Calculated properties

Calculations on AlH(CH3)2Cl(ads) + TiCl3(ads) → Ti(CH3)Cl3(ads) + AlH(CH3)Cl(ads) on Al-terminated γ-TiAl(110) with optB88-vdW//rev-vdW-DF2 (remark: the same calculation in rev-vdW-DF2 missed its lab check; a bond is so stretched that an adsorbate may be little more than its pieces) yield a barrier height from the separately adsorbed reactants of 0.56 eV. Calculations on the reaction N(CH3)2* + N2H4* → HN(CH3)2* + NH2NH* on Hf/N-terminated HfN(100) with rev-vdW-DF2 (remark: this method missed its lab check; the program warned about an electronic state; a lower minimum lies just before the saddle; the top lies below the separated reactants or products) yield a barrier height from the separately adsorbed reactants of -0.31 eV. With r²SCAN+rVV10//rev-vdW-DF2, we obtain for the CCCCHO + O → CCCCO + OH reaction with all species adsorbed on Ru(10-11) (remark: the same calculation in rev-vdW-DF2 missed its lab check) a barrier height from the separately adsorbed reactants of 2.15 eV. Calculations on the reaction C2H2* + O* → CHC* + OH* on Mo(321) with optB88-vdW//rev-vdW-DF2 (remark: the same calculation in rev-vdW-DF2 missed its lab check) yield a barrier height from the separately adsorbed reactants of 1.48 eV. With r²SCAN+rVV10//rev-vdW-DF2, we obtain for the reaction of adsorbed cyclo[C(CHC)CHCHCHCH] with adsorbed O to adsorbed cyclo[C(CHC)CCHCHCH] and OH on Ir(111) (remark: the same calculation in rev-vdW-DF2 missed its lab check; the barrier may be too low, as DFT didn't follow the whole path) a barrier height from the separately adsorbed reactants of 1.57 eV. Calculations on the CCHCHCHC + O → CCHCHCC + OH reaction with all species adsorbed on Rh(211) with RPBE//rev-vdW-DF2 yield a barrier height from the separately adsorbed reactants of 1.82 eV. With rev-vdW-DF2, we obtain for the reaction TiNBr* + H* → TiN* + HBr* on N/Ti-terminated TiN(100) (remark: this method missed its lab check; freeing the products takes more than this barrier; only an estimate, as no saddle converged; a reactant or product has no intact minimum) a barrier height from the separately adsorbed reactants of 2.03 eV. With RPBE//rev-vdW-DF2, we obtain for the reaction Al(CH3)2Cl2* + RuCl3* → Ru(CH3)Cl3* + Al(CH3)Cl2* on the Al-terminated RuAl(100) surface (remark: a bond is so stretched that an adsorbate may be little more than its pieces; the barrier may be far too high, as the path may not begin at the reactant's lowest pose; only an estimate, as no saddle converged) a barrier height from the separately adsorbed reactants of 1.13 eV. Calculations on the reaction CuI* + Si(CH3)3* → Cu* + SiI(CH3)3* on Cu(111) with r²SCAN+rVV10//rev-vdW-DF2 (remark: the same calculation in rev-vdW-DF2 missed its lab check; close to its periodic image, so may depend on the cell's size; the saddle is only one stage's, and another may be higher; DFT didn't follow the whole path) yield a barrier height from the separately adsorbed reactants of 1.67 eV. With RPBE//rev-vdW-DF2, we obtain for the reaction NH* + O* → OH* + N* on Si-terminated NiSi2(111) (remark: a lower minimum lies just before the saddle; the top lies below the separated reactants or products) a barrier height from the separately adsorbed reactants of -0.01 eV. With r²SCAN+rVV10//rev-vdW-DF2, we obtain for SiI* + H* → HI* + Si* on an Si-terminated NbSi2(10-12) slab (remark: the same calculation in rev-vdW-DF2 missed its lab check; a pose with a barely broken bond is lower; the saddle is mainly another motion than the bond's breaking) a barrier height from the separately adsorbed reactants of 2.23 eV. With RPBE//rev-vdW-DF2, we obtain for the reaction H2* + Cl* → HCl* + H* on Al/Rh-terminated RhAl(110) a barrier height from the separately adsorbed reactants of 1.22 eV.